1. orthorhombic Mg4SSe2Te (#25): DFT (LDA) (remark: without LO-TO splitting) highest phonon wavenumber at q = 0 (without LO–TO splitting) 345 cm-1
2. trigonal Be3Hg2ZnS6 (#156), biaxially strained by -2.4% in the (0001) plane: PET-OMat-S (machine-learned potential) (remark: without LO-TO splitting) highest phonon wavenumber at q = 0 (without LO–TO splitting) 628 cm-1
3. tetragonal SrPd2SiAs (#107): DFT-r2SCAN (remark: without LO-TO splitting) highest phonon wavenumber at q = 0 (without LO–TO splitting) 305 cm-1
4. hexagonal ScMnPb (#194): DFT-HSE06 (remark: doubtful; without LO-TO splitting) highest phonon wavenumber at q = 0 (without LO–TO splitting) 193 cm-1